Computed values

CaRhIn (space group Pnma), crystal structure from r2SCAN, cell edges b, a, c in order of increasing length by HSE06 + Boltzmann transport with a constant relaxation time (remark: the same calculation in r2SCAN missed its lab check on Hall coefficients for a constant mean free path; a component's sign depends on the scattering that is assumed) -> low-field Hall coefficient R$_{0}$ for H ∥ a at T = 295 K -0.195 ×10⁻¹⁰ m³/C, initial slope dρ_H/dB of the ordinary Hall resistivity for B ∥ b at 295 K (negative if electron-like) -4.00 ×10⁻¹⁰ m³/C, low-field ordinary Hall coefficient R$_{H}$ at 295 K for B ∥ c 0.037 ×10⁻¹⁰ m³/C, ordinary Hall effect (OHE) coefficient averaged over orientations at 295 K (weak field, negative for electrons) -1.39 ×10⁻¹⁰ m³/C
Nb4B3C2 (space group Cmcm), r2SCAN structure, axes c < a < b by HSE06 + Boltzmann transport with a constant relaxation time (remark: the same calculation in r2SCAN missed its lab check on Hall coefficients for a constant mean free path; so anisotropic that a polycrystal's value can lie far from the mean) -> low-field Hall coefficient R$_{0}$ for H ∥ a at T = 295 K -2.91 ×10⁻¹⁰ m³/C, initial slope dρ_H/dB of the ordinary Hall resistivity for B ∥ b at 295 K (negative if electron-like) -6.17 ×10⁻¹⁰ m³/C, low-field ordinary Hall coefficient R$_{H}$ at 295 K for B ∥ c -2.42 ×10⁻¹⁰ m³/C, ordinary Hall effect (OHE) coefficient averaged over orientations at 295 K (weak field, negative for electrons) -3.83 ×10⁻¹⁰ m³/C
kingstonite (Rh$_{3}$S$_{4}$), DFT-r2SCAN optimised structure, c$_{0}$ < a$_{0}$ < b$_{0}$ by r2SCAN + Boltzmann transport with a constant relaxation time (remark: this method missed its lab check on Hall coefficients for a constant mean free path; the mean Hall coefficient's sign depends on the scattering that is assumed) -> ordinary Hall effect (OHE) coefficient averaged over orientations at 295 K (weak field, negative for electrons) -1.74 ×10⁻¹⁰ m³/C
orthorhombic copper germanium selenide (space group Imm2), r2SCAN cell and atomic positions, with b > c > a by r2SCAN + Boltzmann transport with a constant relaxation time (remark: this method missed its lab check on Hall coefficients for a constant mean free path; it has a gap, or nearly one, in some functional, so may be no metal; a component's sign depends on the scattering that is assumed; so anisotropic that a polycrystal's value can lie far from the mean) -> low-field Hall coefficient R$_{0}$ for H ∥ a at T = 295 K -123 ×10⁻¹⁰ m³/C, initial slope dρ_H/dB of the ordinary Hall resistivity for B ∥ b at 295 K (negative if electron-like) -24.0 ×10⁻¹⁰ m³/C, low-field ordinary Hall coefficient R$_{H}$ at 295 K for B ∥ c -136 ×10⁻¹⁰ m³/C, ordinary Hall effect (OHE) coefficient averaged over orientations at 295 K (weak field, negative for electrons) -94.4 ×10⁻¹⁰ m³/C
1T''-niobium(IV) telluride, r²SCAN geometry, b < c < a setting by r2SCAN + Boltzmann transport with a constant relaxation time (remark: this method missed its lab check on Hall coefficients for a constant mean free path; without dispersion, so weakly bound layers or chains may lie too far apart; so anisotropic that a polycrystal's value can lie far from the mean) -> ordinary Hall effect (OHE) coefficient averaged over orientations at 295 K (weak field, negative for electrons) 4.16 ×10⁻¹⁰ m³/C
SrZn5 (space group P6/mmm), r2SCAN structure by LAK + Boltzmann transport with a constant relaxation time (remark: the same calculation in r2SCAN missed its lab check on Hall coefficients for a constant mean free path) -> low-field Hall coefficient R$_{0}$ for H ∥ a at T = 295 K 0.461 ×10⁻¹⁰ m³/C, low-field ordinary Hall coefficient R$_{H}$ at 295 K for B ∥ c 1.14 ×10⁻¹⁰ m³/C, ordinary Hall effect (OHE) coefficient averaged over orientations at 295 K (weak field, negative for electrons) 0.686 ×10⁻¹⁰ m³/C
beta-yttrium trialuminide (space group R-3m), at the r2SCAN equilibrium geometry by HSE06 + Boltzmann transport with a constant mean free path (remark: the same calculation in r2SCAN missed its lab check; the mean Hall coefficient's sign depends on the scattering that is assumed) -> low-field Hall coefficient R$_{0}$ for H ∥ a at T = 295 K 3.37 ×10⁻¹⁰ m³/C, low-field ordinary Hall coefficient R$_{H}$ at 295 K for B ∥ c -5.85 ×10⁻¹⁰ m³/C, ordinary Hall effect (OHE) coefficient averaged over orientations at 295 K (weak field, negative for electrons) 0.294 ×10⁻¹⁰ m³/C
NbRhP (space group Pnma), r2SCAN structure, axes b < a < c by PBEsol + Boltzmann transport with a constant mean free path (remark: the same calculation in r2SCAN missed its lab check; a component's sign depends on the scattering that is assumed) -> low-field Hall coefficient R$_{0}$ for H ∥ a at T = 295 K -0.276 ×10⁻¹⁰ m³/C, initial slope dρ_H/dB of the ordinary Hall resistivity for B ∥ b at 295 K (negative if electron-like) -5.52 ×10⁻¹⁰ m³/C, low-field ordinary Hall coefficient R$_{H}$ at 295 K for B ∥ c -2.03 ×10⁻¹⁰ m³/C, ordinary Hall effect (OHE) coefficient averaged over orientations at 295 K (weak field, negative for electrons) -2.61 ×10⁻¹⁰ m³/C
orthorhombic Ni$_{3}$Sn$_{2}$, crystal structure from r2SCAN, cell edges b, a, c in order of increasing length by PBEsol + Boltzmann transport with a constant mean free path (remark: the same calculation in r2SCAN missed its lab check) -> low-field Hall coefficient R$_{0}$ for H ∥ a at T = 295 K 1.05 ×10⁻¹⁰ m³/C, initial slope dρ_H/dB of the ordinary Hall resistivity for B ∥ b at 295 K (negative if electron-like) 2.81 ×10⁻¹⁰ m³/C, low-field ordinary Hall coefficient R$_{H}$ at 295 K for B ∥ c 0.116 ×10⁻¹⁰ m³/C, ordinary Hall effect (OHE) coefficient averaged over orientations at 295 K (weak field, negative for electrons) 1.32 ×10⁻¹⁰ m³/C
LaAuAl (space group Pnma), r²SCAN geometry, b < c < a setting by LAK + Boltzmann transport with a constant relaxation time (remark: the same calculation in r2SCAN missed its lab check on Hall coefficients for a constant mean free path) -> low-field Hall coefficient R$_{0}$ for H ∥ a at T = 295 K 3.99 ×10⁻¹⁰ m³/C, initial slope dρ_H/dB of the ordinary Hall resistivity for B ∥ b at 295 K (negative if electron-like) -3.61 ×10⁻¹⁰ m³/C, low-field ordinary Hall coefficient R$_{H}$ at 295 K for B ∥ c 1.86 ×10⁻¹⁰ m³/C, ordinary Hall effect (OHE) coefficient averaged over orientations at 295 K (weak field, negative for electrons) 0.747 ×10⁻¹⁰ m³/C
Y$_{3}$Ni$_{6}$Al$_{2}$ (space group Im-3m), at the r2SCAN equilibrium geometry by r2SCAN + SOC + Boltzmann transport with a constant relaxation time (remark: the same calculation in r2SCAN missed its lab check on Hall coefficients for a constant mean free path; the mean Hall coefficient's sign depends on the scattering that is assumed) -> ordinary R$_{H}$ at 295 K (low-field limit, negative if electron-like) -0.673 ×10⁻¹⁰ m³/C
alpha-lanthanum metal, at the r2SCAN equilibrium geometry by LAK + Boltzmann transport with a constant relaxation time (remark: the same calculation in r2SCAN missed its lab check on Hall coefficients for a constant mean free path; the structure isn't fully relaxed; the lattice has imaginary phonons at 295 K in one or more functionals) -> low-field Hall coefficient R$_{0}$ for H ∥ a at T = 295 K 0.060 ×10⁻¹⁰ m³/C, low-field ordinary Hall coefficient R$_{H}$ at 295 K for B ∥ c -2.71 ×10⁻¹⁰ m³/C, ordinary Hall effect (OHE) coefficient averaged over orientations at 295 K (weak field, negative for electrons) -0.864 ×10⁻¹⁰ m³/C
Ru$_{2}$B$_{3}$ (space group P6$_{3}$/mmc), at the r2SCAN equilibrium geometry by PBEsol + Boltzmann transport with a constant relaxation time (remark: the same calculation in r2SCAN missed its lab check on Hall coefficients for a constant mean free path; a component's sign depends on the scattering that is assumed) -> low-field Hall coefficient R$_{0}$ for H ∥ a at T = 295 K 3.51 ×10⁻¹⁰ m³/C, low-field ordinary Hall coefficient R$_{H}$ at 295 K for B ∥ c 0.532 ×10⁻¹⁰ m³/C, ordinary Hall effect (OHE) coefficient averaged over orientations at 295 K (weak field, negative for electrons) 2.52 ×10⁻¹⁰ m³/C
Heusler Ni$_{2}$NbGa (space group Fm-3m), at the r2SCAN equilibrium geometry by HSE06 + Boltzmann transport with a constant relaxation time (remark: the same calculation in r2SCAN missed its lab check on Hall coefficients for a constant mean free path; the lattice has imaginary phonons at 295 K in one or more functionals) -> ordinary R$_{H}$ at 295 K (low-field limit, negative if electron-like) 1.98 ×10⁻¹⁰ m³/C
Li$_{2}$RhIn (space group F-43m), at the r2SCAN equilibrium geometry by r2SCAN + Boltzmann transport with a constant mean free path (remark: this method missed its lab check; the mean Hall coefficient's sign depends on the scattering that is assumed; the bands' parts of the mean Hall coefficient nearly cancel, so unequal scattering could change even its sign) -> ordinary R$_{H}$ at 295 K (low-field limit, negative if electron-like) -0.366 ×10⁻¹⁰ m³/C
NaPd3O4 (space group Pm-3n), r2SCAN structure by PBEsol + Boltzmann transport with a constant relaxation time (remark: the same calculation in r2SCAN missed its lab check on Hall coefficients for a constant mean free path) -> ordinary R$_{H}$ at 295 K (low-field limit, negative if electron-like) 1.58 ×10⁻¹⁰ m³/C